Simulation summary

PBEsol+D3(BJ) run on cubic ZnMg3O4 (space group Pm-3m), ε_biax = -1% in the (001) plane (remark: doubtful) finished: hole mass (harmonic mean over directions) = 0.759 m_e
PBEsol+D3(BJ) run on T2-Al2MgC2 (space group P-3m1) finished: hole mass (harmonic mean over directions) = 0.600 m_e
DFT-r2SCAN run on rhombohedral In2ScAlN4 (space group R-3m) finished: hole mass (harmonic mean over directions) = 0.593 m_e
DFT-PBEsol run on trigonal Be2CaSb2 (space group P-3m1) (remark: doubtful: the gap is so narrow that the bands may be inverted) finished: hole mass (harmonic mean over directions) = 0.178 m_e